Computed values

At the HISS level, the Mg₂SSe(110) surface in I4̄2d (12.3 Å film) shows a theoretical band-gap energy of 4.36 eV.
According to HISS+SOC, the (001) surface of Na4UO5 in I4/m (6.9 Å film) has a theoretical band-gap energy of 4.07 eV.
At the optPBE-vdW level, the Sc₆As₂S(110) surface in C2/m (10.6 Å film) shows a theoretical band-gap energy of 0.00 eV.
At the vdW-DF-C09 level, the Sr₂La₂O₅(001) surface in Cmce (10.2 Å film) shows a theoretical band-gap energy of 2.92 eV.